compound, symmetry, case, theory, remark, result
low quartz (silica), -, "N interstitial, charge state +1, C1 symmetry", RPBE at r2SCAN's lattice, -, bond length N-O (at the defect) 1.223 Å
aqueous acid attack by H₃O⁺ on cluster-modeled GeO₂ (Ge(OH)F₂-OGe(OH)₃) with hydrolytic Ge-O bond rupture, -, "associative attack at 1 molar etchant, with 3 more water molecules included explicitly", LC-ωPBE-D3(BJ)/SMD//B3LYP-D4, "this method missed its lab check; the change with temperature is unreliable; probably too high, as the hydronium must stay beside the bond", "log10 of the Eyring rate per bond in s⁻¹ (80 °C, 1 mol/L of etchant) 2.0; log10 of the Eyring rate per bond in s⁻¹ (160 °C, 1 mol/L of etchant) 1.7"
monolayer HfSe2 on a polar monolayer of CuInP2Se6, -, "√3×√3 on 1×1 cells, rotated by 30°, the polar layer strained to fit, the polar layer's dipole towards HfSe2, which lies on its side with the Cu", HSE06 on r2SCAN+rVV10 geometries, not checked against measurements, valence band offset (HfSe2's edge minus the polar layer's) 0.090 eV; valence band edge of HfSe2 relative to the vacuum below the polar layer -6.424 eV; conduction band offset (HfSe2's edge minus the polar layer's) -0.625 eV; conduction band edge of HfSe2 relative to the vacuum below the polar layer -5.141 eV
amorphous In-Ga-Zn-O (In:Ga:Zn = 4:1:1), -, "O atom (bonded to 2 In and 1 Ga; 2.91 Å from the defect) at an O vacancy (charge 0; the missing O was bonded to 4 In; nearest metals In at 1.6 Å, In at 2.0 Å, In at 2.2 Å, In at 2.6 Å and Ga at 3.7 Å)", r²SCAN, such values missed their lab check; a learned potential made the glass; it may ionize in a larger cell, quadrupole coupling C_Q of ¹⁷O 5.07 MHz; field-gradient asymmetry η 0.03
hydroxylated (0001) surface of α-Al₂O₃ with a bridging OH density of 15.3 nm⁻², -, "surface O atom (bonded to H and 2 Al, and to Ga of the adsorbate; donating 2 H bonds to O; 0.1 Å above the adsorbate-free surface's top heavy atom) beside intact adsorbed GaMe3, coverage 0.73 × 10¹⁴ cm⁻²", r2SCAN+rVV10, -, bond length O-H 0.98 Å; shortest bond length O-Al 1.88 Å; longest bond length O-Al 2.09 Å; bond length O-Ga (to the adsorbate) 2.11 Å; shortest hydrogen-bond length from H to its acceptor (donated to O) 2.05 Å
amorphous HfO2 with 6.7 OH per nm², -, "reaction [C2H5O]* + HfCl4 → Cl* + [C2H5O]HfCl3 at a full inhibitor layer of ethanol (bound by EtOH + OH* → C2H5O* + H2O; 5.9 per nm²), less one molecule per cell,, 1.19 nm² cell, gas at 10 Pa", transition-state theory on r2SCAN+rVV10, not checked against measurements; in the adsorbed product the ligand only bridges to the surface; one patch of a glass that a learned potential made; the separated products may be too high; with estimated vibrations, Arrhenius activation energy of desorption of the gaseous product (250 °C) 1.25 eV; log10 of the prefactor of desorption of the gaseous product in s⁻¹ (250 °C) 20.0; log10 of the rate constant of desorption of the gaseous product in s⁻¹ (250 °C) 7.9
Al₂O₃/4H-SiC(0001) interface, -, C atom (bonded to 3 Si at 1.86 to 1.90 Å and 1 Al at 1.99 Å; 0.8 Å into the 4H-SiC from the interface at the C face (000-1) of 4H-SiC) in a stack, HSE, one small model of the interface, intrinsic-atomic-orbital (IAO) charge of C (ground state) -1.09 e
antipolar orthorhombic Pbca ZrO₂ with cation fractions of 6.25% yttrium and 6.25% niobium, -, "zero external stress, random alloy modelled by one Zr₂₈Y₂Nb₂O₆₄ SQS", HSE06 on r2SCAN+rVV10 geometries, not checked against measurements, calculated band gap (counting any defect levels) 4.7 eV
dissociative electron capture by gaseous TiClBr to give TiCl + Br⁻, -, -, r2SCAN-D4//ωB97X-D3(BJ), not checked against measurements, thermochemical threshold energy at 0 K 1.04 eV
otherwise Cl-covered Si(001)-2×1 with rebonded SB steps, -, "reaction Cl* + H* → HCl(g) (recombinative desorption) at two neighbouring rebonded atoms at a step's foot (Si-Cl and Ge-H), 4.73 nm² cell", HSE06-D3(BJ)//r2SCAN+rVV10 with a CCSD(T) cluster correction, not checked against measurements, "reaction energy (to the adsorbed products, before desorption) 2.41 eV"
a-InGaZnO₄, -, "O atom (bonded to 2 In, 1 Ga and 1 Zn; 2.61 Å from the defect) at an O vacancy holding two H (charge 0; as two H on metals; the missing O was bonded to 3 In and 1 Zn; nearest metals Zn at 1.9 Å, In at 2.2 Å, In at 2.2 Å, In at 2.3 Å and Zn at 3.0 Å)", HSE06 on r2SCAN geometries, such values missed their lab check; a learned potential made the glass, quadrupole coupling C_Q of ¹⁷O 1.73 MHz
HZO (HfZrO₄), "P2₁, #4", "substitutional As impurity at the Zr site, alloy with an ordered atomic arrangement", r2SCAN with HSE06 band edges, such peaks were too low in GaN; this method missed its lab check on levels, emission peak if radiative (electron capture at charge +1) 0.91 eV
gaseous Ru(C6H8)(C6H6) (C6H8 has SMILES C1=CCCC=C1), -, "from the crystal with space group P212121, 4 formula units per primitive cell", rev-vdW-DF2, -, dipole moment 1.39 D; lowest harmonic wavenumber 11 cm-1; mean Ru-C bond length 2.197 Å
non-crystalline Ga-Zn oxide of metal composition Ga:Zn = 5:1, -, "O atom (bonded to 2 Ga and 1 Zn; 2.30 Å from the defect) at interstitial H (charge -1; as a hydroxyl; nearest metals Zn at 2.4 Å, Ga at 2.4 Å, Ga at 2.9 Å, Ga at 3.1 Å and Ga at 3.6 Å)", r²SCAN, "not checked against measurements; a learned potential made the glass; metals trap two of the electrons, and in HSE06 such forms are almost never as stable as charge +1; includes a lasting rearrangement of the glass; without the cell's charged background, about 0.2 eV higher per unit of positive charge; with the core hole its sign may differ", initial-state O 1s binding-energy shift (relative to its element's mean in the defect-free film) 0.03 eV; initial-state O 1s binding-energy shift (relative to the same atom without the defect) 0.19 eV
NiCl2(10-14), -, "reaction Ni(OiPr)* + Cl* → Ni vacancy + NiCl(OiPr)(g) at a top Ni atom (originally bonded to 5 Cl), 1.44 nm² cell", HSE06-D3(BJ)//r2SCAN+rVV10, not checked against measurements, desorption energy of the etch product 3.32 eV
β-silicon nitride, -, "C interstitial, charge -1, spin 1/2, about Cs symmetry, nucleus: C with 1 N at 1.47 Å and 3 Si at 1.84 to 1.85 Å, part of the defect, 1.47 Å from the atom with the most spin", PBEsol on HSE06 geometries, -, isotropic ¹³C hyperfine coupling a -16.2 MHz; axial ¹³C hyperfine coupling b (A∥ = a + 2b) -2.98 MHz; net spin on the atom (in its Voronoi cell) 0.041 electrons
gas-phase dissociative ionization e⁻ + ZnMe(CH2SiMe3) → ZnMe⁺ + CH2SiMe3 + 2 e⁻, -, -, ωB97M-V//ωB97X-D3(BJ), not checked against measurements, thermochemical threshold energy at 0 K 10.46 eV
reaction Ru(dmbd)(CO)2* → Ru(CO)2* + dmbd* on Ru(10-11), -, "dmbd: 2,3-dimethylbutadiene", r2SCAN+rVV10//rev-vdW-DF2, the same calculation in rev-vdW-DF2 missed its lab check; DFT didn't follow the whole path, activation barrier from the adsorbed reactant 0.59 eV
LaNi2Si2, I4/mmm, r2SCAN structure, HSE, -, mean Fermi velocity 6.79 ×10⁵ m/s
Ti in place of one Si atom in the top plane of the Si-terminated MnP-type RhSi(011) surface, -, axes b < a < c, BEEF-vdW on rescaled rev-vdW-DF2 geometries, the same calculation in rev-vdW-DF2 missed its lab check on pure metals, "substitution energy (Ti taken from solid Ti, Si returned to solid Si) 0.70 eV; segregation energy (from the like site 4.2 Å deep, negative if this site is favored) -0.37 eV"
gaseous HfI(NMe2), -, name: (dimethylamido)iodohafnium, ωB97M-V//ωB97X-D3(BJ), -, electronic energy of the triplet relative to the singlet 0.58 eV
Ru2Al3, I4/mmm, -, RPBE on rescaled r2SCAN geometries, -, energy of formation -0.7 eV per atom
"Cu₂O(100) with bridging OH at an areal density of 5.6/nm², standing in for copper's native oxide", -, "bis(ethylcyclopentadienyl)ruthenium adsorbed on a full inhibitor layer of ethanol (bound by EtOH + OH* → C2H5O* + H2O; 5.6 per nm²), less one molecule per cell,, in-plane cell area 1.43 nm²", r2SCAN+rVV10, -, shortest distance from the molecule's H to an inhibitor's H 2.00 Å; height of the precursor's Ru above the undisturbed layer's top heavy atom 1.8 Å; net Bader charge of the adsorbed molecule 0.01 e
adsorbed Ti cluster of size n = 6 on Cu(111), -, "lowest-lying isomer found, unreacted with the support", GGA-PBEsol, "the same calculation in r2SCAN+rVV10 missed its lab check; a larger cell may hold a lower, longer shape", binding energy per atom against isolated adatoms (positive if bound) 1.04 eV; energy to detach one atom as an isolated adatom 1.49 eV; energy per atom relative to the bulk metal 0.95 eV; binding energy per atom against free atoms (positive if bound) 4.88 eV; energy to split into adsorbed clusters of 4 and 2 atoms 1.68 eV; energy to split into adsorbed clusters of 3 and 3 atoms 1.41 eV
product complex of the gas-phase protolysis Mo(CH2CHCH2)Cp(CO)2 + HCOOH → Mo(CH2CHCH2)(HCOO)(CO)2 + CpH, -, multiplicity: singlet, PW6B95-D3(BJ)//ωB97X-D3(BJ), not checked against measurements, enthalpy at 298 K relative to the separated reactants 52.7 kJ/mol
gaseous OsOCl⁻, -, "singlet, anion of: chlorooxoosmium", r2SCAN-D4//ωB97X-D3(BJ), -, electronic energy of the triplet relative to the singlet 0.29 eV; electronic energy of the quintet relative to the singlet 0.83 eV
TS for the homogeneous vapor-phase exchange of ligands that converts MoO₂Br₂ and SiCl₄ into MoO₂BrCl and SiBrCl₃, -, reaction path with spin multiplicity 1, ωB97X-D3(BJ), -, magnitude of the imaginary frequency 62 cm-1; total Hirshfeld charge on the first reactant's atoms 0.07 e
the reaction Al(C2H5)3Cl* → Al(C2H5)2Cl* + C2H5* on Al-terminated γ-TiAl(110), -, -, harmonic transition-state theory on r2SCAN+rVV10//rev-vdW-DF2, "the same calculation in rev-vdW-DF2 missed its lab check on barriers; only an estimate, as no saddle converged; the slab's lower magnetic state isn't used", "log10 of the forward rate constant in s⁻¹ (200 °C) 7.6; log10 of the forward rate constant in s⁻¹ (300 °C) 8.6; log10 of the forward rate constant in s⁻¹ (400 °C) 9.4; log10 of the backward rate constant in s⁻¹ (300 °C, per site at unit coverages) 4.1"
monoclinic ZrO2, P21/c, "interstitial F next to interstitial H, charge +1, spin 1/2, about C1 symmetry, nucleus: F with 2 O at 2.14 to 2.31 Å and 3 Zr at 2.25 to 2.47 Å, part of the defect, 2.14 Å from the atom with the most spin", HSE, in a test radical the isotropic part was over 25% off the all-electron value, isotropic ¹⁹F hyperfine coupling a 314 MHz; axial ¹⁹F hyperfine coupling b (A∥ = a + 2b) 151 MHz
amorphous In-Ga-Zn-O (In:Ga:Zn = 1:1:4), -, "Zn atom (bonded to 4 O; 1.82 Å from the defect) at an O vacancy (charge +2; the missing O was bonded to 1 Ga and 3 Zn; nearest metals Zn at 1.8 Å, Zn at 2.3 Å, Zn at 2.3 Å, Ga at 2.3 Å and Ga at 3.2 Å)", HSE06 on r2SCAN geometries, such values missed their lab check; a learned potential made the glass; includes a lasting rearrangement of the glass, quadrupole coupling C_Q of ⁶⁷Zn -16.0 MHz
isolated neutral He–V atom pair, -, lowest unrestricted SCF solution located, scalar-relativistic Hartree-Fock, unlike r2SCAN's, net number of unpaired spins (0.07 Å apart) 7; net number of unpaired spins (0.2 Å apart) 3; net number of unpaired spins (0.25 Å apart) 3; net number of unpaired spins (0.3 Å apart) 3; net number of unpaired spins (0.4 Å apart) 3; net number of unpaired spins (0.45 Å apart) 3
non-crystalline Ga-Zn oxide of metal composition Ga:Zn = 2:1, -, "O atom (neighbours Ga at 1.86 Å (which has 4 O), Ga at 1.88 Å (4 O), Ga at 2.01 Å (4 O); 2.49 Å from the defect) at an O vacancy (charge +1; the missing O was bonded to 3 Ga; nearest metals Ga at 1.8 Å, Ga at 1.9 Å, Ga at 2.7 Å, Ga at 3.4 Å and Zn at 3.4 Å)", LAK on r2SCAN geometries, a learned potential made the glass; this form is never the stable one in HSE06, net s spin on the atom (in its PAW sphere) 0.007 electrons; net p spin on the atom (in its PAW sphere) 0.036 electrons